DFT results

r²SCAN gives Ba replacing La in rhombohedral Cl$_{6}$LaRb$_{3}$ in No. 148 (1 in 4) a net spin moment of the cell of 1 μB and a largest spin moment on one atom of 0.129 μB.

SevenNet-l3i5+D3(BJ) (machine-learned potential) gives F substituting for O in BaB2PbO6 in R-3 (1 in 24) a substitution energy of -1.3 eV.

r²SCAN gives monoclinic N$_{6}$ScZr$_{5}$ in No. 12 a lattice constant a of 5.597 Å, a lattice constant b of 9.707 Å and a lattice constant c of 5.592 Å.

PBE0-1/3 predicts that Ge replacing Bi (site 2 of 2) in rhombohedral BiO$_{6}$Y$_{3}$ in No. 148 (1 in 4) (remark: doubtful) has a theoretical widest gap near the Fermi level of 2.509 eV.

PET-OMat-S (machine-learned potential) predicts that P replacing Se in hexagonal Pb$_{3}$SeZr$_{5}$ in No. 193 (1 in 4) has a substitution energy of -0.5 eV.

PET-OMat-S (machine-learned potential) predicts that triclinic ordered Ga$_{0.6}$Al$_{0.4}$B$_{2}$P$_{3}$ in No. 1 (far pair) has an interaction energy of the pair (negative for attraction) of -0.057 eV.

LDA gives a neutral Li interstitial in Cs3H2F in P-3m1 (24-atom cell, from the pure elements) (remark: doubtful: it includes the strain energy of another functional's geometry) a formation energy of 0.5 eV.

r²SCAN predicts that monoclinic C$_{5}$Hf$_{2}$Nb$_{3}$ in No. 12 has a lattice constant a of 5.559 Å, a lattice constant b of 3.210 Å and a lattice constant c of 13.25 Å.

MACE-MPA-0+D3(BJ) (machine-learned potential) gives a sheet of SnSe5 in C2/m (4 layers) a cleavage energy of 0.4 J/m2.

r²SCAN gives a neutral Cd monovacancy in rhombohedral ordered Cd$_{0.25}$Hg$_{0.75}$Se$_{0.75}$Te$_{0.25}$ in No. 160 (32-atom cell) a theoretical gap between filled and empty levels of 0.000 eV.

GAM predicts that Pb replacing Ag (site 1 of 5) in tetragonal Ag$_{12}$Au$_{3}$Cu in No. 123 (1 in 24) has a substitution energy of 0.3 eV.

r2SCAN+D3(BJ) predicts that Zr2Ta2Rh in I4/mmm has a density of states within about 0.2 eV of the Fermi level of 0.952 states/eV per atom.

r2SCAN+D3(BJ)-ATM predicts that tetragonal CdSTe$_{2}$Zn$_{2}$ in No. 119 has a hole mass (harmonic mean over directions) of 0.256 m_e.

LDA predicts that a sheet of GeAsSe in C2/m (2 layers) has an ionization energy of 4.6 eV.

r²SCAN gives a neutral Ge interstitial in tetragonal ordered Ge$_{0.125}$Si$_{0.875}$ in No. 115 (64-atom cell) a largest shift of a host atom of 0.138 Å.

rVV10 gives a free-standing 2D crystal of monoclinic CrITe$_{2}$ in No. 12 (1 layer) (remark: doubtful) a mean electron effective mass of 0.98 m_e.

LAK gives Zn replacing Sn in cubic Cu$_{5}$Sn in No. 216 (1 in 4) (remark: doubtful: it includes the strain energy of another functional's geometry) a substitution energy of -0.1 eV.

optB88-vdW gives the (100) surface of Tl2HgSnTe4 in I-42m (8.4 Å film) an ionization energy of 5.4 eV.

r2SCAN+rVV10 gives a (100)-oriented surface of orthorhombic Cl$_{5}$CsPb$_{2}$ in No. 71 (6.5 Å film) a surface energy of 0.3 J/m2.

r2SCAN+SOC gives tetragonal AgMgZn$_{2}$ in No. 119 a density of states within about 0.4 eV of the Fermi level of 0.233 states/eV per atom.

HSE06 predicts that Ga6PAs4Sb in Cm has a theoretical widest gap near the Fermi level of 0.865 eV and a theoretical gap between filled and empty levels of 0.865 eV.

HSE06 gives Sr replacing La (site 1 of 2) in hexagonal La$_{4}$MnOSe$_{6}$ in No. 186 (1 in 8) (remark: doubtful: it includes the strain energy of another functional's geometry) a substitution energy of 2.2 eV.

r²SCAN gives Y5Ir3 in P63/mcm a lattice constant a of 8.307 Å and a lattice constant c of 6.257 Å.

rev-vdW-DF2 predicts that Sb substituting for Hf in rock-salt HfN in Fm-3m (1 in 27) has a density of states within about 0.4 eV of the Fermi level of 0.294 states/eV per atom.